First-principles data

Crystal  Space group  Method  Result
In2Ga2AlAs5  I-4m2  hybrid DFT (HSE06)  atomic volume 25.0 Å³/atom
TaRh2  Cmmm  DFT (LDA)  near-Fermi-level density of states (DOS, window half-width ≈ 0.2 eV) 0.501 states/eV per atom